DFT results

Fe4Pt3Ni5 in Amm2, #38, neutral Pt vacancy (V_Pt) (next to 6 Fe and 6 Ni), relative to the pure elements, supercell of 24 atoms by DFT-PBEsol (remark: doubtful: it relaxed to a cell whose proportions differ from the given one's by over 8%) -> formation energy E_f 2.81 eV
MnIr3 in I4/mmm, neutral N interstitial, 32-atom cell by DFT-PBEsol -> DOS near E_F (about ±0.4 eV) 0.916 states/eV per atom, spin polarization near the Fermi level -1.72 %, total spin magnetic moment of the cell 0.718 Bohr magnetons, largest local magnetic moment (spin contribution) 2.286 Bohr magnetons
Pd12AuSn3 in P4/mmm by r²SCAN+D3(BJ)+SOC -> DOS near E_F (about ±0.4 eV) 0.662 states/eV per atom
Mn2As2Se5S3 in P1, #1 by hybrid DFT (HSE06) -> calculated band gap 0.00 eV
YTaN2O(110) surface in Pnma, #62, 9.2 Å thick layer by hybrid DFT (HSE06) -> ionization potential 6.04 eV
FrAlPo2 in C2/c by DFT-PBEsol (remark: without LO-TO splitting) -> top zone-centre optical mode 314 1/cm
KO in Cmce, (110) surface, 9.6 Å film by DFT (LDA) -> ionization potential 2.43 eV
LiSc2NbO6 in R3, #146, W substituting for Nb (W_Nb), substitution level 1/4 by WC -> total spin magnetic moment of the cell 1 Bohr magnetons